Simulation summary

HSE06@PBE gives the (010) surface of InGaN2 in Cm (8.4 Å film) an IP of 6.20 eV.